DFT results

GFN1-xTB (tight binding) predicts that Al8P6SbAs (R3m) has a volume of 22.0 Å³/atom.
SevenNet-l3i5 (machine-learned potential) gives HfTiNb2O8 (Cm) a highest zone-centre vibration of the computed cell of 731.2 cm⁻¹.